DFT results

We ran r2SCAN on substitutional Cl on Si sites at the (103)[010] symmetric tilt grain boundary of C11b-MoSi$_{2}$ (0.99 nm² per solute atom) (remark: not checked against measurements) and found that its segregation energy from a substitutional site in bulk MoSi2 (negative if bound) (most stable site) is -1.42 eV.